Simulation summary

hexagonal DyGd2Ni7C2 (P63/mmc) was studied in PBE+U, where its volume equals 13.3 A^3/atom.
Within DFT (PBEsol), orthorhombic CdZnSnO4 (Imma) is found to have a volume of 12.7 A^3/atom.